DFT results

compound & space group & system & theory & remark & result \\
\hline
Sc_Ni in NiSi(111) (Ni/Si-terminated, site depth 1.7 Å) & - & unit cell with b < a < c, Sc leaves the site during geometry optimization & rev-vdW-DF2 & this method missed its lab check on pure metals; a host atom moved far off its site; metastable, as a structure with a displaced host atom lies lower & substitution energy ΔE_sub (Sc source: solid Sc, Ni sink: bulk ferromagnetic Ni) 0.46 eV \\
the gas-phase reaction Nb(SiH3)F4 → NbF4 + SiH3 & - & - & a collision-limit estimate on r2SCAN-D4//PBE0-D3(BJ) & not checked against measurements & log10 k_∞ (s⁻¹), upper bound, 200 °C -1.3; log10 k_∞ (s⁻¹), upper bound, 300 °C 2.0; log10 k_∞ (s⁻¹), upper bound, 400 °C 4.4 \\
NbC (niobium monocarbide) & #225 & under uniaxial tension along [110], all other stress components relaxed & DFT (r2SCAN) & this method missed its lab check; in r2SCAN an instability sets in before the peak & tensile σ_ideal (first true-stress peak) 59.7 GPa; ratio of theoretical strength to Young's modulus (σ_th/E) 0.122 \\
CoSi (cobalt monosilicide) & #198 & bound I–vacancy pair, with the vacancy on the Co site,, I with 6 Co and 7 Si neighbors, one Si leaving its site to form the antisite Si_Co, incl. vacancy formation, μ_I from I2(g), μ_Co from pure Co & DFT (r2SCAN) & not checked against measurements & dissolution energy neglecting zero-point vibrations 9.98 eV; dissolution energy including zero-point vibrational energy 10.01 eV \\
amorphous oxide with a metal composition of In:Ga:Zn = 2:1:3 & - & metal with a share of the trapped electrons at interstitial H (charge -1; with two electrons trapped on metals) & HSE06 ΔSCF on r2SCAN geometries & not checked against measurements; a learned potential made the glass; some sites may ionize in a larger cell; most sites include a lasting rearrangement of the glass; most sites are probably less stable than at charge +1 & 1σ spread of the Ga 2p core-level binding-energy shift over 5 sites where that atom is Ga 0.22 eV \\
h-BN & P63/mmc & vacancy of B, net spin 1 μB at charge -2 and 0 μB at charge -3, in a metastable form at charge -3 & DFT (r2SCAN) & an unsure charge correction; such barriers missed their lab check, and real ones can be far lower & classical activation energy for electron capture at charge -2, from the CC diagram 0.06 eV; Marcus barrier height for electron trapping at the defect with charge -2 0.06 eV \\
indium zinc oxide (amorphous, 1 In per 2 Zn) & - & 19 non-hydroxyl O atoms (those within 4 Å of the defect) at an O vacancy holding two H (charge +2; as one H on metal and a hydroxyl; the missing O was bonded to 1 In and 3 Zn; nearest metals Zn at 1.7 Å, In at 1.9 Å, Zn at 2.2 Å, Zn at 2.7 Å and In at 3.3 Å) & DFT (r2SCAN) & not checked against measurements; a learned potential made the glass; without the cell's charged background, about 0.2 eV higher per unit of positive charge & initial-state contribution to the mean oxygen 1s binding-energy shift from the same atoms in the absence of the defect 0.15 eV \\
CH₃OH(a) → CH₂OH(a) + H(a) on the Mo(110) surface with a preadsorbed chlorine density of 8.9 atoms/nm² & - & 1.12 nm² surface supercell & harmonic transition-state theory on rev-vdW-DF2 & this method missed its lab check on clean surfaces' barriers; the layer rearranges into a higher form than its reference, and a lower one may exist & lg(k_fwd/s⁻¹) at 200 °C -4.4; lg(k_fwd/s⁻¹) at 300 °C -1.9; lg(k_fwd/s⁻¹) at 400 °C -0.1; log₁₀(k_−1/s⁻¹), reverse step, per site with θ = 1 for each reacting adsorbate, T = 300 °C 9.6; base-10 logarithm of the reaction probability per incident gas molecule at 300 °C, if not blocked by the layer -14.8 \\
tetragonal BaTiO3 & P4mm & Ag on Ba's site & hybrid DFT (HSE06) & the perfect host is probably unstable at 0 K & r_min(Ag–O), charge state q = +1 1.98 Å; off-center distance of the Ag dopant, charge state +1 1.41 Å; r_min(Ag–O), charge state q = -1 2.63 Å; off-center distance of the Ag dopant, charge state -1 0.26 Å \\
the aqueous cleavage of the Cd-S bond of Cd(OH)(H2O)2-SH (a cluster model of CdS) by OH⁻ & - & 3 further explicit waters, etchant at 1 mol/L, hydrolysis & PBE0-D3(BJ)/SMD//B3LYP-D4 & this method missed its lab check; the metal has fewer neighbors than in many solids, so may react far more easily than its film; the metal may hold too few waters; ωB97M-V's barriers on metals are below measured ones & Gibbs free energy of activation ΔG‡ at 25 °C for the greatest climb from the reactants or any previously reached minimum 61.8 kJ mol⁻¹; log₁₀(k_TST/s⁻¹) per bond (25 °C, [etchant] = 1 M) 2.0 \\
amorphous In-Ga-Zn oxide (In:Ga:Zn = 3:1:2) & - & O atom (neighbours Zn at 1.89 Å (which has 4 O), Zn at 1.91 Å (5 O), In at 2.10 Å (6 O); 3.59 Å from the defect) at an O vacancy with one H 3.3 Å away (charge -1; as H on metal; the missing O was bonded to 3 In and 1 Zn; the metals nearest to the vacant site are In at 1.7 Å, In at 2.1 Å, In at 2.5 Å, In at 2.7 Å and Zn at 3.7 Å) & DFT (r2SCAN) & not checked against measurements; a learned potential made the glass; it may ionize in a larger cell; metals trap two of the electrons, and in HSE06 such forms are almost never as stable as charge +1; without the cell's charged background, about 0.2 eV higher per unit of positive charge; with the core hole its sign may differ & initial-state O 1s core-level shift (CLS) from the mean O binding energy in the defect-free film -0.74 eV; initial-state oxygen 1s core-electron binding energy minus that of the same atom without the defect -0.30 eV \\
o-Hf₀.₅Zr₀.₅O₂(100) on a-SiO₂ & - & Zr atom (bonded to 6 O at 1.99 to 2.79 Å and 1 Cl at 2.50 Å; bonded to the added Cl; 1.5 Å into the orthorhombic Hf0.5Zr0.5O2 from the interface) at an O vacancy with added Cl (charge +1; 0.1 Å into the amorphous SiO2 from the interface) in a stack & PBEsol ΔSCF on HSE06 geometries & atoms' shifts narrowly missed their lab check; one small model of the interface; the alloy is an ordered stand-in & Zr 3d CLS vs. the same atom with the defect absent 0.04 eV; initial-state contribution to the Zr 3d core-level shift relative to the same atom without the defect 0.09 eV; final-state relaxation contribution to the Zr 3d BE shift vs. the same atom with no defect -0.05 eV \\
HfBr₄* + SiCl₃* → HfBr₃* + SiBrCl₃* on Si-terminated HfSi(210), indexed in the b < c < a setting & - & - & optB88-vdW//rev-vdW-DF2 & the same calculation in rev-vdW-DF2 missed its lab check; only an estimate, as no saddle converged; the top lies below the separated reactants or products & E_act vs. separately adsorbed reactants 1.65 eV \\
BP (boron phosphide) & #216 & under uniaxial tension along [110], all other stress components relaxed & DFT (PBEsol) & - & Cauchy stress at 15% tensile strain 36.4 GPa; Cauchy stress at 17.5% tensile strain 39.0 GPa; Cauchy stress at 20% tensile strain 40.9 GPa \\
6-layer MoS₂ film with AbA CaC AbA CaC AbA BcB layer stacking & - & stacking written from the bottom layer up, anion sites capitalized & DFT (LDA) & not checked against measurements & separation of the closest atomic planes of layers 1 and 2 (numbered bottom to top) 2.892 Å; separation of the closest atomic planes of layers 2 and 3 (numbered bottom to top) 2.896 Å; separation of the closest atomic planes of layers 3 and 4 (numbered bottom to top) 2.897 Å; separation of the closest atomic planes of layers 4 and 5 (numbered bottom to top) 2.896 Å; separation of the closest atomic planes of layers 5 and 6 (numbered bottom to top) 2.889 Å \\
silicon dangling bond backed by one germanium, one oxygen and one silicon atom near the interface of HfO₂/SiO₂ on Si₀.₇₅Ge₀.₂₅(001) strained to the silicon lattice & - & 0.6 Å into the Si0.75Ge0.25 from interface 1, the upper (001) face of Si0.75Ge0.25 against SiO2, total charge 0, reaction: Si• + HF → Si-F + H & r2SCAN+rVV10 & one path at one site in one model; not checked against measurements & ΔE of reaction, isolated reactants to isolated products -0.21 eV \\
reaction Ru(PhEt)(chd)(g) + 35/6 O3(g) → Ru(s) + C6H6(g) + 8 CO2(g) + 9/2 H2(g) + 3/2 H2O(g) & - & PhEt: ethylbenzene, chd: 1,3-cyclohexadiene & r2SCAN+rVV10//rev-vdW-DF2 & this method missed its lab check, putting depositions too far uphill & ΔE_el for the reaction -44.80 eV; Gibbs reaction energy at 200 °C, all gases at 1 bar each -50.54 eV; Gibbs reaction energy at 300 °C, all gases at 1 bar each -51.61 eV; Gibbs reaction energy at 400 °C, all gases at 1 bar each -52.68 eV \\
single He atom inserted into amorphous MoN & - & mean over cells, most stable site half filled in equilibrium with ideal He gas & PBEsol on rescaled r2SCAN geometries & not checked against measurements; a learned potential made the glass & log10 gas pressure (bar, 25 °C) 22.1; log10 gas pressure (bar, 100 °C) 18.9; log10 gas pressure (bar, 400 °C) 13.2 \\
amorphous Ga-Zn oxide (Ga:Zn = 1:2) & - & O atom (bonded to 1 Ga and 2 Zn; 2.96 Å from the defect) at interstitial H (charge -1; as H on metal; nearest metals Zn at 1.6 Å, Zn at 1.7 Å, Zn at 2.3 Å, Zn at 2.5 Å and Ga at 2.9 Å) & DFT (r2SCAN) & not checked against measurements; a learned potential made the glass; usually not the lowest form at this charge; without the cell's charged background, about 0.2 eV higher per unit of positive charge; with the core hole its sign may differ & initial-state O 1s core-level shift (CLS) from the mean O binding energy in the defect-free film -0.52 eV; initial-state oxygen 1s core-electron binding energy minus that of the same atom without the defect -0.14 eV \\
Al₄Sb₃As & #215 & strontium dopant on an aluminum site, ordered alloy & hybrid DFT (HSE06) & not checked against measurements & E_ZPL (electron capture, initial charge 0) 1.01 eV; Franck-Condon shift d_FC for capture of an electron by a center of charge 0 0.22 eV; average phonon energy ⟨ħω⟩ for electron trapping at a defect of charge 0 21 meV; classical barrier height E_b for radiationless electron capture at defect charge 0 0.73 eV; peak emission energy E_em for electron capture at charge 0 (if radiative) 0.79 eV; full width at half maximum of the emission band at 300 K for electron capture at charge 0 0.26 eV \\
amorphous In-Ga-Zn oxide (In:Ga:Zn = 4:1:1) & - & O atom (bonded to 2 In and 1 Ga; 2.88 Å from the defect) at an O vacancy holding one H (charge +1; as H on metal; the missing O was bonded to 3 In and 1 Zn; nearest metals In at 2.2 Å, In at 2.3 Å, Zn at 2.5 Å, In at 2.6 Å and Ga at 3.3 Å) & LAK on r2SCAN geometries & such values missed their lab check; a learned potential made the glass & ¹⁷O QCC (C_Q) 3.07 MHz \\
Mg₃CdTe₄ & #215 & bismuth dopant on a cadmium site, ordered alloy & hybrid DFT (HSE06) & - & most positive stable charge 1 e; lowest stable defect charge state -1 e \\
amorphous In-Ga oxide (In:Ga = 2:1) & - & O atom (bonded to 2 In and 1 Ga at 1.81 to 2.12 Å), defect-free, quenched sample 3 & r2SCAN with semicore states & such values missed their lab check; a learned potential made the glass & ¹⁷O QCC (C_Q) 5.36 MHz \\
gaseous BH2N(C(CH3)(NCH3))(CH3) & - & 10 Pa partial pressure, N₂ buffer gas at 100 Pa & unimolecular rate theory on r2SCAN-D4//PBE0-D3(BJ) & the same calculation in ωB97M-V missed its lab check on main-group rates; faster routes may be missing & log10 of an upper bound on the total one-step unimolecular decomposition rate in s⁻¹ at 100 °C -20.5; log10 of an upper bound on the total one-step unimolecular decomposition rate in s⁻¹ at 200 °C -12.2; log10 of an upper bound on the total one-step unimolecular decomposition rate in s⁻¹ at 300 °C -6.8; log10 of an upper bound on the total one-step unimolecular decomposition rate in s⁻¹ at 400 °C -3.0 \\
CaF2 & Fm-3m & interstitial Cr & DD-RSH-CAM & - & r_min(Cr–F), charge state q = +4 1.93 Å; r_min(Cr–F), charge state q = +3 1.90 Å; r_min(Cr–F), charge state q = +2 2.01 Å; r_min(Cr–F), charge state q = +1 2.33 Å; r_min(Cr–F), charge state q = -1 2.30 Å; r_min(Cr–F), charge state q = -3 2.41 Å \\
α-In₂Se₃-type monolayer Ga₂S₂Se (S-Ga-Se-Ga-S, bottom to top) & - & coherent reversal path at constant lattice & DFT (PBEsol) & not checked against measurements & switching barrier 67.91 meV per 5-atom cell \\
bare Co(0001) & - & surface Co atom (bonded to H and 9 Co; level with the adsorbate-free surface's top heavy atom; one of 2 alike) beside the adsorbed product of the step NMe2* → MeN=CH2* + H* (earlier: NMe2 is adsorbed alone), coverage 1.19 per nm² & PBEsol ΔSCF on r2SCAN+rVV10 geometries & its lab check passed, but had no case like this; the product may have lower forms; about the mean of a spin-split line & Co 2p3/2 BE shift from the substrate signal -0.14 eV \\
gas-phase abstraction step [Ru(cymene)(chd)] + OH → [Ru(cyclo[C(CH(CH₂)(CH₃))CHCHC(CH₃)CHCH])(chd)] + H₂O & - & chd: 1,3-cyclohexadiene, cymene: p-cymene & transition-state theory with Eckart tunneling on ωB97M-V//ωB97X-D3(BJ) & not checked against measurements & log10 of the high-pressure-limit rate constant (cm³ molecule⁻¹ s⁻¹) at 100 °C -13.2; log10 of the high-pressure-limit rate constant (cm³ molecule⁻¹ s⁻¹) at 200 °C -13.2; log10 of the high-pressure-limit rate constant (cm³ molecule⁻¹ s⁻¹) at 300 °C -13.1; log10 of the high-pressure-limit rate constant (cm³ molecule⁻¹ s⁻¹) at 400 °C -13.1 \\
Pmc21 MgZnO₂ doped with 1.3×10^21 cm^-3 In on Zn sites (6.25% substitution) & - & ordered alloy, periodically repeated neutral dopants, lattice constants fixed at the undoped r2SCAN values, no SOC & LAK on r2SCAN geometries & not checked against measurements & doped-to-undoped band velocity ratio at the Fermi surface, corrected for supercell band folding 0.97; spectral weight of the unfolded band at the Fermi surface 80 %; indium admixture in the band at the Fermi energy 19 %; replaced-atom character of the undoped band at the Fermi surface 2.0 % \\
adsorbed CH₃CH(CH₃)NCCH₃ on the Al/Cu-terminated (001) facet of the η2 phase of CuAl (lattice parameters a > c > b) & - & - & rev-vdW-DF2 & - & nearest surface Al distance from adsorbate C 2.04 Å; nearest surface Al distance from adsorbate N 2.02 Å; longest C-C bond length in the adsorbate 1.53 Å; largest C-N bond length inside the adsorbate 1.49 Å \\
HfZrO4 & Pc & La on Hf's site next to Si on Hf's site, polar orthorhombic phase, Hf and Zr in alternate (001) planes, charge 0, spin 1/2, about C1 symmetry, nucleus: Si with 4 O at 1.66 to 1.69 Å, part of the defect, 3.0 Å from the atom with the most spin & hybrid DFT (HSE06) & a lower, rearranged state exists & integrated spin magnetization in the atom's Voronoi volume -0.003 electrons; N_s↑ − N_s↓ in the atom's PAW sphere -0.001 electrons; p-projected spin magnetization within the atom's PAW sphere -0.003 electrons; d-orbital spin population in the atom's PAW sphere 0.001 electrons \\
hydroxylated monoclinic HfO2(-111), with 2.3 terminal OH and 2.3 bridging OH per nm² & - & Ta atom (in C8H24N4Ta; bonded to 4 N, and to 2 O of the surface) of the adsorbed product of the step O-H* + Ta(NMe2)5 → O-Ta(NMe2)4* + HNMe2, coverage 0.76 per nm² & PBEsol ΔSCF on r2SCAN+rVV10 geometries & not checked against measurements; the product may have lower forms; less sure for a transition metal in a compound & Ta 4f7/2 binding-energy shift from the gas-phase Ta(NMe2)5 reference (Ta bonded to 5 N) 0.72 eV \\